Relaxed structures from a DFT study of CH3 adsorbed on Si-terminated NbSi2(10-12) precovered with 9.8 C per nm²

They can include metastable forms and reference structures, such as a clean host or a free molecule. Learned potentials proposed many of the starting structures, and made any amorphous part.

A slab (C15Nb27Si60), relaxed in rev-vdW-DF2 with the first 45 atoms held:
102
Lattice="14.3393 0 0 -4.658 10.7008 0 0 0 22.5" pbc="T T F"
Si 10.837 1.617 6
Si 6.56 2.243 6.037
Si -0.275 5.184 6
Si 9.787 5.81 6.037
Si 2.952 8.751 6
Si -1.325 9.377 6.037
Si 13.782 0.504 6.487
Si 2.67 4.071 6.487
Si 5.897 7.638 6.487
Nb 8.364 0.541 6.881
Si 4.105 1.081 6.863
Nb 11.592 4.108 6.881
Si 7.332 4.648 6.863
Nb 0.479 7.674 6.881
Si 10.559 8.215 6.863
Nb 0.284 2.986 7.313
Nb 3.511 6.553 7.313
Nb 6.738 10.12 7.313
Nb 1.702 0.082 7.744
Nb 4.929 3.648 7.744
Nb 8.156 7.215 7.744
Si 9.119 3.031 7.763
Si -1.993 6.598 7.763
Si 1.234 10.165 7.763
Si 12.238 1.901 8.138
Si 1.126 5.468 8.138
Si 4.353 9.035 8.138
Si 6.803 2.023 8.588
Si 2.526 2.649 8.626
Si 10.03 5.59 8.588
Si 5.753 6.216 8.626
Si -1.082 9.157 8.588
Si 8.981 9.783 8.626
Si 9.748 0.911 9.076
Si -1.364 4.478 9.076
Si 1.863 8.045 9.076
Nb 4.331 0.947 9.47
Si 0.071 1.487 9.451
Nb 7.558 4.514 9.47
Si 3.298 5.054 9.451
Nb 10.785 8.081 9.47
Si 6.525 8.621 9.451
Nb 10.589 3.393 9.901
Nb -0.523 6.96 9.901
Nb 2.704 10.526 9.901
Si 5.099 3.448 10.321
Nb 0.874 4.064 10.331
Nb 4.128 7.614 10.335
Si -2.799 10.595 10.314
Nb 12.001 0.481 10.415
Si 8.33 7.022 10.405
Si 0.34 9.389 10.64
Si 8.213 2.273 10.737
Si 11.379 5.868 10.713
Si 2.748 2.429 11.11
Si 4.97 10.18 11.119
Si 5.936 5.882 11.197
Si 1.746 6.525 11.236
Si 12.878 3.016 11.299
Si 9.235 9.364 11.284
Si 9.075 4.872 11.461
Si -2.061 8.489 11.503
Si 5.667 1.288 11.641
Si -0.808 5.49 11.787
Si 2.425 8.956 11.958
Nb 0.382 1.324 12.117
Si 10.325 1.893 12.104
Nb 3.555 4.827 12.081
Nb 6.654 8.473 12.059
Nb 3.459 0.082 12.411
Nb 6.478 3.606 12.644
Nb 7.777 0.803 12.906
Nb 0.196 7.997 12.925
Si 4.35 7.894 12.995
Nb 11.343 4.705 13.092
Nb 9.072 6.97 13.095
C 9.594 9.967 13.068
Si 7.826 10.614 13.099
C 8.748 4.869 13.249
C 0.763 10.672 13.161
C -0.985 2.896 13.27
C 4.533 3.233 13.282
C -1.941 8.883 13.406
Si 0.142 4.295 13.581
C -0.835 5.907 13.639
C 7.099 7.07 13.607
Si 5.188 10.084 13.643
C 2.02 1.207 13.729
C 3.37 9.432 13.678
C 10.598 2.721 13.813
C 4.046 6.345 13.882
Si 2.884 2.821 13.956
C 1.908 4.37 13.988
Si 5.797 5.741 13.97
Si 2.224 6.209 14.009
C 7.407 2.373 14.136
Si 8.911 3.299 14.149
Si -3.231 10.185 14.114
Si -2.123 7.156 14.17
Si 12.184 1.898 14.334
C 10.669 6.322 14.301
Si 1.625 9.567 14.431

A slab (C15Nb27Si60), relaxed in rev-vdW-DF2 with the first 45 atoms held:
102
Lattice="14.3393 0 0 -4.658 10.7008 0 0 0 22.5" pbc="T T F"
Si 10.837 1.617 6
Si 6.56 2.243 6.037
Si -0.275 5.184 6
Si 9.787 5.81 6.037
Si 2.952 8.751 6
Si -1.325 9.377 6.037
Si 13.782 0.504 6.487
Si 2.67 4.071 6.487
Si 5.897 7.638 6.487
Nb 8.364 0.541 6.881
Si 4.105 1.081 6.863
Nb 11.592 4.108 6.881
Si 7.332 4.648 6.863
Nb 0.479 7.674 6.881
Si 10.559 8.215 6.863
Nb 0.284 2.986 7.313
Nb 3.511 6.553 7.313
Nb 6.738 10.12 7.313
Nb 1.702 0.082 7.744
Nb 4.929 3.648 7.744
Nb 8.156 7.215 7.744
Si 9.119 3.031 7.763
Si -1.993 6.598 7.763
Si 1.234 10.165 7.763
Si 12.238 1.901 8.138
Si 1.126 5.468 8.138
Si 4.353 9.035 8.138
Si 6.803 2.023 8.588
Si 2.526 2.649 8.626
Si 10.03 5.59 8.588
Si 5.753 6.216 8.626
Si -1.082 9.157 8.588
Si 8.981 9.783 8.626
Si 9.748 0.911 9.076
Si -1.364 4.478 9.076
Si 1.863 8.045 9.076
Nb 4.331 0.947 9.47
Si 0.071 1.487 9.451
Nb 7.558 4.514 9.47
Si 3.298 5.054 9.451
Nb 10.785 8.081 9.47
Si 6.525 8.621 9.451
Nb 10.589 3.393 9.901
Nb -0.523 6.96 9.901
Nb 2.704 10.526 9.901
Si 5.09 3.469 10.313
Nb 0.88 4.072 10.34
Si 8.296 7.017 10.325
Nb 4.135 7.608 10.314
Si -2.813 10.585 10.326
Nb 11.997 0.516 10.354
Si 8.236 2.248 10.746
Si 11.397 5.846 10.662
Si 0.368 9.376 10.662
Si 5.012 10.099 11.057
Si 2.724 2.455 11.241
Si 12.901 2.944 11.225
Si 1.735 6.534 11.19
Si 9.254 9.555 11.225
Si 6.041 5.991 11.296
Si -2.026 8.431 11.422
Si 5.643 1.217 11.617
Si 9.051 4.836 11.572
Si -0.772 5.501 11.747
Si 2.496 8.881 11.978
Si 10.29 1.841 12.199
Nb 3.657 4.936 12.215
Nb 6.82 8.526 12.163
Nb 0.335 1.232 12.373
Nb 9.796 7.194 12.529
Nb -1.225 10.677 12.471
Nb 6.512 3.588 12.566
Nb 7.706 0.776 12.875
Nb 0.186 7.969 12.929
C 2.342 1.674 12.985
Nb 11.415 4.66 13.022
Si 4.492 7.83 13.021
C -1.071 2.914 13.201
C 0.779 10.586 13.158
C 7.856 7.136 13.304
C -2.023 8.762 13.319
C 4.679 3.481 13.402
Si 0.204 4.225 13.419
Si -3.817 9.429 13.521
C -0.824 5.814 13.581
Si 5.16 10.22 13.559
C 3.452 9.399 13.675
C 10.433 2.905 13.843
C 3.851 6.368 13.756
Si 7.674 5.458 13.875
C 7.494 2.425 14.017
Si 3.027 3.033 14.013
C 1.895 4.449 14.021
Si 2.087 6.301 14.033
C 10.711 6.239 14.114
C 6.729 9.574 14.099
C 0.086 0.174 14.258
Si 12.018 2.166 14.3
Si -2.009 7.033 14.369
Si 1.69 9.485 14.438
Si 12.676 0.013 14.488
Si 8.828 3.463 14.626

A slab (C16H3Nb27Si60), relaxed in rev-vdW-DF2 with the first 45 atoms held:
106
Lattice="14.3393 0 0 -4.658 10.7008 0 0 0 25" pbc="T T F"
Si 10.837 1.617 6
Si 6.56 2.243 6.037
Si -0.275 5.184 6
Si 9.787 5.81 6.037
Si 2.952 8.751 6
Si -1.325 9.377 6.037
Si 13.782 0.504 6.487
Si 2.67 4.071 6.487
Si 5.897 7.638 6.487
Nb 8.364 0.541 6.881
Si 4.105 1.081 6.863
Nb 11.592 4.108 6.881
Si 7.332 4.648 6.863
Nb 0.479 7.674 6.881
Si 10.559 8.215 6.863
Nb 0.284 2.986 7.313
Nb 3.511 6.553 7.313
Nb 6.738 10.12 7.313
Nb 1.702 0.082 7.744
Nb 4.929 3.648 7.744
Nb 8.156 7.215 7.744
Si 9.119 3.031 7.763
Si -1.993 6.598 7.763
Si 1.234 10.165 7.763
Si 12.238 1.901 8.138
Si 1.126 5.468 8.138
Si 4.353 9.035 8.138
Si 6.803 2.023 8.588
Si 2.526 2.649 8.626
Si 10.03 5.59 8.588
Si 5.753 6.216 8.626
Si -1.082 9.157 8.588
Si 8.981 9.783 8.626
Si 9.748 0.911 9.076
Si -1.364 4.478 9.076
Si 1.863 8.045 9.076
Nb 4.331 0.947 9.47
Si 0.071 1.487 9.451
Nb 7.558 4.514 9.47
Si 3.298 5.054 9.451
Nb 10.785 8.081 9.47
Si 6.525 8.621 9.451
Nb 10.589 3.393 9.901
Nb -0.523 6.96 9.901
Nb 2.704 10.526 9.901
Si 5.088 3.449 10.307
Si 8.288 6.965 10.339
Nb 4.137 7.619 10.335
Si -2.807 10.581 10.318
Nb 12.031 0.487 10.385
Nb 0.888 4.095 10.363
Si 0.341 9.404 10.64
Si 8.21 2.269 10.71
Si 11.383 5.848 10.663
Si 5.047 10.149 11.128
Si 12.876 3.018 11.216
Si 1.712 6.578 11.21
Si 9.25 9.503 11.169
Si 2.718 2.444 11.26
Si 5.992 5.936 11.269
Si -2.045 8.446 11.394
Si 8.972 4.79 11.643
Si 5.744 1.147 11.713
Si -0.81 5.507 11.779
Si 10.326 1.842 12.041
Si 2.525 8.977 11.971
Nb 6.835 8.398 12.097
Nb 3.626 4.971 12.242
Nb 0.272 1.306 12.253
Nb 9.839 7.267 12.445
Nb -1.271 10.668 12.532
Nb 6.438 3.539 12.559
Nb 8.017 0.882 12.919
Nb 0.144 8.014 12.935
C 2.264 1.651 13.012
Nb 11.339 4.586 12.976
Si 4.488 7.779 13.027
Si 7.634 10.631 13.141
C -1.146 2.913 13.208
C -2.268 8.665 13.285
C 4.573 3.452 13.364
C 7.918 7.181 13.417
Si -4.041 9.463 13.548
Si 0.078 4.268 13.57
C -1.012 5.792 13.609
C 3.4 9.45 13.631
C 0.448 10.186 13.553
C 10.397 2.759 13.741
C 3.88 6.335 13.848
Si 5.277 9.877 13.923
C 13.98 0.219 13.96
Si 2.93 3.027 14.004
C 7.349 2.449 14.059
Si 8.764 3.58 14.067
C 1.786 4.426 14.196
Si 11.991 1.948 14.283
C 10.544 6.165 14.293
Si -2.21 7.009 14.305
Si 8.751 5.968 14.547
Si 2.239 6.177 14.485
Si 1.769 9.318 14.531
C 1.148 7.606 14.705
C 5.523 9.705 15.796
H 5.203 8.7 16.115
H 6.583 9.84 16.058
H 4.925 10.456 16.334

A slab (C16H3Nb27Si60), relaxed in rev-vdW-DF2 with the first 45 atoms held:
106
Lattice="14.3393 0 0 -4.658 10.7008 0 0 0 25" pbc="T T F"
Si 10.837 1.617 6
Si 6.56 2.243 6.037
Si -0.275 5.184 6
Si 9.787 5.81 6.037
Si 2.952 8.751 6
Si -1.325 9.377 6.037
Si 13.782 0.504 6.487
Si 2.67 4.071 6.487
Si 5.897 7.638 6.487
Nb 8.364 0.541 6.881
Si 4.105 1.081 6.863
Nb 11.592 4.108 6.881
Si 7.332 4.648 6.863
Nb 0.479 7.674 6.881
Si 10.559 8.215 6.863
Nb 0.284 2.986 7.313
Nb 3.511 6.553 7.313
Nb 6.738 10.12 7.313
Nb 1.702 0.082 7.744
Nb 4.929 3.648 7.744
Nb 8.156 7.215 7.744
Si 9.119 3.031 7.763
Si -1.993 6.598 7.763
Si 1.234 10.165 7.763
Si 12.238 1.901 8.138
Si 1.126 5.468 8.138
Si 4.353 9.035 8.138
Si 6.803 2.023 8.588
Si 2.526 2.649 8.626
Si 10.03 5.59 8.588
Si 5.753 6.216 8.626
Si -1.082 9.157 8.588
Si 8.981 9.783 8.626
Si 9.748 0.911 9.076
Si -1.364 4.478 9.076
Si 1.863 8.045 9.076
Nb 4.331 0.947 9.47
Si 0.071 1.487 9.451
Nb 7.558 4.514 9.47
Si 3.298 5.054 9.451
Nb 10.785 8.081 9.47
Si 6.525 8.621 9.451
Nb 10.589 3.393 9.901
Nb -0.523 6.96 9.901
Nb 2.704 10.526 9.901
Nb 11.977 0.504 10.323
Nb 0.866 4.072 10.345
Si 8.282 6.992 10.318
Nb 4.133 7.593 10.296
Si -2.799 10.6 10.326
Si 5.126 3.449 10.365
Si 0.353 9.403 10.638
Si 8.166 2.271 10.689
Si 11.47 5.838 10.664
Si 9.265 9.654 11.092
Si 4.999 10.064 11.06
Si 12.825 3.024 11.178
Si 1.707 6.564 11.207
Si 2.728 2.442 11.272
Si 6.009 5.963 11.307
Si -2.066 8.412 11.504
Si 9.017 4.949 11.581
Si 5.588 1.114 11.869
Si 2.569 8.927 11.935
Nb 0.248 1.387 12.138
Si 10.292 1.902 12.146
Si -0.816 5.703 12.073
Nb 6.895 8.397 12.099
Nb 3.64 4.917 12.223
Nb 9.927 7.447 12.251
Nb -1.503 10.647 12.631
Nb 6.578 3.572 12.688
Nb 7.936 0.806 12.804
Si 11.755 0.117 12.857
Si 0.573 3.98 12.932
Nb 0.167 8.01 12.884
Nb 11.231 4.511 12.964
Si 4.571 7.708 12.952
C 2.157 1.73 13.098
C -1.078 3.175 13.167
C 4.72 3.388 13.403
C 8.623 4.692 13.436
C 0.412 10.228 13.409
C -3.227 9.31 13.518
C 3.37 9.443 13.61
C 3.893 6.321 13.798
C 8.35 7.926 13.772
C 13.236 0.473 13.911
Si -2.305 7.715 13.867
C 10.753 2.651 14.049
Si 3.053 3.031 14.034
Si 9.341 9.509 13.993
Si 5.202 9.801 13.981
C 1.91 4.447 14.078
C 10.868 6.312 14.064
C 7.441 2.181 14.181
Si 8.979 3.054 14.241
Si 12.503 2.111 14.431
Si 2.215 6.218 14.364
Si 9.034 6.294 14.412
Si 1.703 9.421 14.547
C 1.14 7.646 14.651
C 5.492 9.679 15.838
H 6.548 9.87 16.081
H 5.226 8.671 16.193
H 4.866 10.418 16.362

A slab (C16H3Nb27Si60), relaxed in rev-vdW-DF2 with the first 45 atoms held:
106
Lattice="14.3393 0 0 -4.658 10.7008 0 0 0 25" pbc="T T F"
Si 10.837 1.617 6
Si 6.56 2.243 6.037
Si -0.275 5.184 6
Si 9.787 5.81 6.037
Si 2.952 8.751 6
Si -1.325 9.377 6.037
Si 13.782 0.504 6.487
Si 2.67 4.071 6.487
Si 5.897 7.638 6.487
Nb 8.364 0.541 6.881
Si 4.105 1.081 6.863
Nb 11.592 4.108 6.881
Si 7.332 4.648 6.863
Nb 0.479 7.674 6.881
Si 10.559 8.215 6.863
Nb 0.284 2.986 7.313
Nb 3.511 6.553 7.313
Nb 6.738 10.12 7.313
Nb 1.702 0.082 7.744
Nb 4.929 3.648 7.744
Nb 8.156 7.215 7.744
Si 9.119 3.031 7.763
Si -1.993 6.598 7.763
Si 1.234 10.165 7.763
Si 12.238 1.901 8.138
Si 1.126 5.468 8.138
Si 4.353 9.035 8.138
Si 6.803 2.023 8.588
Si 2.526 2.649 8.626
Si 10.03 5.59 8.588
Si 5.753 6.216 8.626
Si -1.082 9.157 8.588
Si 8.981 9.783 8.626
Si 9.748 0.911 9.076
Si -1.364 4.478 9.076
Si 1.863 8.045 9.076
Nb 4.331 0.947 9.47
Si 0.071 1.487 9.451
Nb 7.558 4.514 9.47
Si 3.298 5.054 9.451
Nb 10.785 8.081 9.47
Si 6.525 8.621 9.451
Nb 10.589 3.393 9.901
Nb -0.523 6.96 9.901
Nb 2.704 10.526 9.901
Si 5.103 3.46 10.325
Si 8.354 6.984 10.253
Si -2.798 10.595 10.31
Nb 12.008 0.501 10.379
Nb 0.894 4.088 10.364
Nb 4.139 7.638 10.352
Si 8.24 2.285 10.703
Si 11.361 5.852 10.691
Si 0.33 9.406 10.659
Si 5.001 10.158 11.116
Si 1.721 6.572 11.198
Si 9.26 9.537 11.19
Si 2.712 2.448 11.28
Si 12.891 2.983 11.27
Si 6.048 5.979 11.262
Si -2.034 8.426 11.36
Si 5.677 1.256 11.636
Si 8.823 4.974 11.787
Si -0.826 5.477 11.77
Si 2.512 8.974 12.004
Nb 6.933 8.361 12.109
Nb 0.354 1.259 12.166
Si 10.33 1.783 12.174
Nb 3.676 5.043 12.263
Nb 9.857 7.319 12.427
Nb 6.492 3.599 12.602
Nb -1.329 10.654 12.555
Nb 7.868 0.855 12.81
Nb 0.127 8.001 12.948
Si 12.225 0.096 13.021
Nb 11.315 4.556 12.983
C 7.863 6.416 12.967
C 2.32 1.721 13.061
Si 4.57 7.948 13.11
C -0.966 2.851 13.244
C -2.331 8.6 13.203
C 4.655 3.554 13.417
Si -3.991 9.671 13.449
Si 0.154 4.287 13.552
C -1.013 5.762 13.603
C 0.386 10.178 13.581
C 3.4 9.464 13.697
C 6.313 9.502 13.701
C 3.955 6.443 13.829
C 10.611 2.708 13.859
C 7.43 2.435 14.044
Si 3.007 3.095 14.016
C 1.867 4.502 14.161
Si -2.218 6.99 14.237
Si 8.952 3.309 14.339
C 10.532 6.2 14.298
Si 8.832 5.643 14.399
Si 4.886 10.357 14.447
Si 12.261 2.009 14.535
Si 2.31 6.243 14.476
Si 1.715 9.341 14.577
C 1.146 7.608 14.7
C 4.862 10.675 16.291
H 8.584 0.466 16.59
H 10.368 0.621 16.56
H 4.97 9.725 16.837

A slab (C16H3Nb27Si60), relaxed in rev-vdW-DF2 with the first 45 atoms held:
106
Lattice="14.3393 0 0 -4.658 10.7008 0 0 0 25" pbc="T T F"
Si 10.837 1.617 6
Si 6.56 2.243 6.037
Si -0.275 5.184 6
Si 9.787 5.81 6.037
Si 2.952 8.751 6
Si -1.325 9.377 6.037
Si 13.782 0.504 6.487
Si 2.67 4.071 6.487
Si 5.897 7.638 6.487
Nb 8.364 0.541 6.881
Si 4.105 1.081 6.863
Nb 11.592 4.108 6.881
Si 7.332 4.648 6.863
Nb 0.479 7.674 6.881
Si 10.559 8.215 6.863
Nb 0.284 2.986 7.313
Nb 3.511 6.553 7.313
Nb 6.738 10.12 7.313
Nb 1.702 0.082 7.744
Nb 4.929 3.648 7.744
Nb 8.156 7.215 7.744
Si 9.119 3.031 7.763
Si -1.993 6.598 7.763
Si 1.234 10.165 7.763
Si 12.238 1.901 8.138
Si 1.126 5.468 8.138
Si 4.353 9.035 8.138
Si 6.803 2.023 8.588
Si 2.526 2.649 8.626
Si 10.03 5.59 8.588
Si 5.753 6.216 8.626
Si -1.082 9.157 8.588
Si 8.981 9.783 8.626
Si 9.748 0.911 9.076
Si -1.364 4.478 9.076
Si 1.863 8.045 9.076
Nb 4.331 0.947 9.47
Si 0.071 1.487 9.451
Nb 7.558 4.514 9.47
Si 3.298 5.054 9.451
Nb 10.785 8.081 9.47
Si 6.525 8.621 9.451
Nb 10.589 3.393 9.901
Nb -0.523 6.96 9.901
Nb 2.704 10.526 9.901
Si 5.103 3.46 10.326
Si 8.354 6.984 10.252
Si -2.798 10.595 10.31
Nb 12.008 0.501 10.379
Nb 0.894 4.088 10.364
Nb 4.14 7.638 10.352
Si 8.239 2.285 10.703
Si 11.361 5.852 10.691
Si 0.33 9.406 10.659
Si 5.001 10.158 11.115
Si 1.721 6.571 11.198
Si 9.26 9.537 11.19
Si 2.713 2.448 11.28
Si 12.892 2.983 11.27
Si 6.048 5.979 11.263
Si -2.034 8.426 11.36
Si 5.677 1.256 11.636
Si 8.824 4.974 11.785
Si -0.826 5.477 11.77
Si 2.513 8.973 12.004
Nb 6.932 8.363 12.108
Nb 0.354 1.26 12.167
Si 10.329 1.784 12.172
Nb 3.676 5.043 12.263
Nb 9.856 7.32 12.426
Nb 6.493 3.599 12.603
Nb -1.329 10.654 12.555
Nb 7.867 0.854 12.809
Nb 0.127 8.001 12.948
Si 12.227 0.097 13.02
Nb 11.315 4.556 12.982
C 7.862 6.414 12.963
C 2.32 1.721 13.061
Si 4.571 7.948 13.11
C -0.965 2.852 13.244
C -2.331 8.6 13.203
C 4.656 3.554 13.417
Si -3.991 9.671 13.449
Si 0.154 4.287 13.553
C -1.012 5.762 13.604
C 0.387 10.178 13.581
C 3.401 9.464 13.697
C 6.315 9.504 13.701
C 3.955 6.443 13.829
C 10.611 2.707 13.859
C 7.431 2.434 14.044
Si 3.007 3.095 14.016
C 1.867 4.502 14.161
Si -2.219 6.99 14.235
Si 8.952 3.308 14.336
C 10.531 6.201 14.298
Si 8.831 5.642 14.396
Si 4.887 10.358 14.445
Si 12.262 2.009 14.535
Si 2.31 6.243 14.476
Si 1.716 9.34 14.577
C 1.147 7.607 14.7
C 4.861 10.671 16.289
H 8.563 0.417 16.597
H 10.336 0.658 16.556
H 5.02 9.726 16.831

A slab (C16H3Nb27Si60), relaxed in rev-vdW-DF2 with the first 45 atoms held:
106
Lattice="14.3393 0 0 -4.658 10.7008 0 0 0 25" pbc="T T F"
Si 10.837 1.617 6
Si 6.56 2.243 6.037
Si -0.275 5.184 6
Si 9.787 5.81 6.037
Si 2.952 8.751 6
Si -1.325 9.377 6.037
Si 13.782 0.504 6.487
Si 2.67 4.071 6.487
Si 5.897 7.638 6.487
Nb 8.364 0.541 6.881
Si 4.105 1.081 6.863
Nb 11.592 4.108 6.881
Si 7.332 4.648 6.863
Nb 0.479 7.674 6.881
Si 10.559 8.215 6.863
Nb 0.284 2.986 7.313
Nb 3.511 6.553 7.313
Nb 6.738 10.12 7.313
Nb 1.702 0.082 7.744
Nb 4.929 3.648 7.744
Nb 8.156 7.215 7.744
Si 9.119 3.031 7.763
Si -1.993 6.598 7.763
Si 1.234 10.165 7.763
Si 12.238 1.901 8.138
Si 1.126 5.468 8.138
Si 4.353 9.035 8.138
Si 6.803 2.023 8.588
Si 2.526 2.649 8.626
Si 10.03 5.59 8.588
Si 5.753 6.216 8.626
Si -1.082 9.157 8.588
Si 8.981 9.783 8.626
Si 9.748 0.911 9.076
Si -1.364 4.478 9.076
Si 1.863 8.045 9.076
Nb 4.331 0.947 9.47
Si 0.071 1.487 9.451
Nb 7.558 4.514 9.47
Si 3.298 5.054 9.451
Nb 10.785 8.081 9.47
Si 6.525 8.621 9.451
Nb 10.589 3.393 9.901
Nb -0.523 6.96 9.901
Nb 2.704 10.526 9.901
Si 8.347 6.999 10.246
Nb 11.995 0.469 10.347
Si 5.136 3.458 10.348
Nb 0.88 4.019 10.32
Si -2.785 10.563 10.33
Nb 4.186 7.658 10.436
Si 11.389 5.861 10.682
Si 0.31 9.415 10.715
Si 8.137 2.288 10.764
Si 12.808 2.833 11.035
Si 9.257 9.587 11.129
Si 1.701 6.548 11.236
Si 4.988 10.23 11.182
Si 2.838 2.508 11.259
Si -2.078 8.423 11.44
Si 6.166 6.011 11.481
Si 9.007 4.859 11.559
Si 5.63 1.255 11.756
Si -0.863 5.511 11.914
Si 10.256 1.926 12.004
Si 2.376 9.001 11.976
Nb 0.465 1.336 12.152
Nb 3.714 5.023 12.205
Nb 6.912 8.548 12.189
C -0.409 3.609 12.294
Nb 3.318 0.009 12.429
Nb 9.764 7.324 12.358
Nb 7.877 0.716 12.848
Nb 6.58 3.657 12.759
Nb 11.21 4.538 12.877
C 7.62 6.66 12.938
Nb 0.114 7.963 12.984
C 2.386 1.72 13.055
Si 4.45 8.022 13.168
Si 12.264 0.396 13.281
C -2.361 8.619 13.346
C 4.678 3.538 13.418
Si -4.096 9.573 13.462
C 14.023 0.435 13.839
C -1.142 5.813 13.755
C 3.986 6.415 13.784
C 6.479 9.678 13.829
Si 2.988 3.147 13.994
Si -0.026 4.306 13.978
Si 8.498 5.578 14.123
C 3.581 9.48 14.098
Si 11.069 2.346 14.241
C 1.806 4.506 14.247
C 10.244 6.083 14.208
Si -2.495 6.943 14.29
Si 2.345 6.231 14.434
C 7.634 4.08 14.56
C 1.224 7.619 14.641
Si 1.837 9.336 14.691
Si 5.04 10.374 14.695
C 9.48 1.472 14.775
Si 7.869 2.346 14.829
H 5.374 0.544 15.884
C 1.269 10.342 16.174
H 0.617 9.704 16.791
H 2.14 10.654 16.774

A slab (C15Nb27Si60), relaxed in rev-vdW-DF2 with the first 45 atoms held:
102
Lattice="14.3393 0 0 -4.658 10.7008 0 0 0 25" pbc="T T F"
Si 10.837 1.617 6
Si 6.56 2.243 6.037
Si -0.275 5.184 6
Si 9.787 5.81 6.037
Si 2.952 8.751 6
Si -1.325 9.377 6.037
Si 13.782 0.504 6.487
Si 2.67 4.071 6.487
Si 5.897 7.638 6.487
Nb 8.364 0.541 6.881
Si 4.105 1.081 6.863
Nb 11.592 4.108 6.881
Si 7.332 4.648 6.863
Nb 0.479 7.674 6.881
Si 10.559 8.215 6.863
Nb 0.284 2.986 7.313
Nb 3.511 6.553 7.313
Nb 6.738 10.12 7.313
Nb 1.702 0.082 7.744
Nb 4.929 3.648 7.744
Nb 8.156 7.215 7.744
Si 9.119 3.031 7.763
Si -1.993 6.598 7.763
Si 1.234 10.165 7.763
Si 12.238 1.901 8.138
Si 1.126 5.468 8.138
Si 4.353 9.035 8.138
Si 6.803 2.023 8.588
Si 2.526 2.649 8.626
Si 10.03 5.59 8.588
Si 5.753 6.216 8.626
Si -1.082 9.157 8.588
Si 8.981 9.783 8.626
Si 9.748 0.911 9.076
Si -1.364 4.478 9.076
Si 1.863 8.045 9.076
Nb 4.331 0.947 9.47
Si 0.071 1.487 9.451
Nb 7.558 4.514 9.47
Si 3.298 5.054 9.451
Nb 10.785 8.081 9.47
Si 6.525 8.621 9.451
Nb 10.589 3.393 9.901
Nb -0.523 6.96 9.901
Nb 2.704 10.526 9.901
Nb 11.982 0.52 10.303
Si 8.281 6.995 10.325
Nb 4.13 7.587 10.291
Si -2.794 10.604 10.328
Si 5.124 3.451 10.365
Nb 0.868 4.075 10.352
Si 0.346 9.402 10.638
Si 8.178 2.268 10.7
Si 11.471 5.838 10.665
Si 9.276 9.649 11.092
Si 5.005 10.049 11.077
Si 12.826 3.036 11.179
Si 1.703 6.556 11.204
Si 2.725 2.432 11.276
Si 6.003 5.96 11.305
Si -2.068 8.412 11.505
Si 9.014 4.952 11.584
Si 5.57 1.106 11.864
Si 2.528 8.904 11.906
Nb 0.251 1.387 12.132
Si -0.814 5.699 12.072
Nb 6.899 8.395 12.131
Si 10.316 1.868 12.155
Nb 3.633 4.92 12.229
Nb 9.933 7.446 12.256
Nb -1.512 10.641 12.644
Nb 6.57 3.576 12.69
Si 12.041 0.111 12.76
Nb 7.912 0.798 12.818
Si 0.562 3.969 12.943
Nb 0.161 8.002 12.884
Nb 11.225 4.512 12.956
Si 4.541 7.73 12.988
C 2.167 1.732 13.103
C -1.098 3.169 13.173
C 4.712 3.399 13.408
C 8.622 4.693 13.442
C 0.426 10.235 13.396
C -3.208 9.291 13.526
C 3.349 9.37 13.586
Si 5.181 9.97 13.614
C 3.879 6.315 13.803
C 8.361 7.923 13.795
Si -2.292 7.693 13.868
C 13.34 0.488 13.979
C 10.722 2.612 13.992
Si 3.05 3.034 14.047
C 1.899 4.444 14.085
C 10.876 6.3 14.07
Si 9.375 9.486 14.059
C 7.409 2.198 14.168
Si 8.959 3.051 14.241
Si 12.478 2.095 14.429
Si 2.2 6.215 14.375
Si 9.044 6.287 14.417
Si 1.702 9.401 14.533
C 1.114 7.637 14.664
